Simulation summary

Y3Ag3SnSe8 (space group R-3m, No. 166), neutral yttrium-on-silver antisite defect (Y_Ag), 30-atom host supercell by HSE06 => computed widest gap near the Fermi level 0.618 eV, computed gap between filled and empty levels 0.000 eV
Al7P3As4 (space group P1, No. 1), neutral hydrogen interstitial (H_i), 28-atom host supercell by r²SCAN => computed widest gap near the Fermi level 1.464 eV, computed gap between filled and empty levels 0.000 eV
Rb2NaInF6 (space group Fm-3m, No. 225), neutral lithium interstitial (Li_i), 30-atom host supercell by HSE06 (remark: doubtful: a missing or small moment may come from starting with too little spin, or none) => computed widest gap near the Fermi level 6.355 eV, computed gap between filled and empty levels 0.000 eV
N2H3I3 (space group P21/m, No. 11), neutral hydrogen-site vacancy (V_H) (site 1 of 2), 32-atom host supercell by EV93 (remark: doubtful) => computed widest gap near the Fermi level 0.635 eV
Sr3Ga2As4 (space group C2/c, No. 15) by HSE06 => computed widest gap near the Fermi level 1.357 eV, computed gap between filled and empty levels 1.357 eV
BeSnPAs (space group I212121), Pb substituting for Sn, 1 in 10 by HSE06 => computed widest gap near the Fermi level 1.242 eV, computed gap between filled and empty levels 1.242 eV
LaTaN2O (space group Pmc21, No. 26) by PBEsol => computed widest gap near the Fermi level 1.241 eV, computed gap between filled and empty levels 1.241 eV [observed: LaTaN2O (phase not stated): optical gap = 2.0 eV (powder, diffuse reflectance onset)]
Ga4BAs5 (space group I-4, No. 82) by DD-r2SCANH => computed widest gap near the Fermi level 1.768 eV, computed gap between filled and empty levels 1.768 eV